First-principles data

Within PET-MAD-S 1.6 (machine-learned potential), sodium hexafluorohafnate(IV) (Na₂HfF₆) (space group P3̄1m) is found to have a bulk modulus of 49 GPa.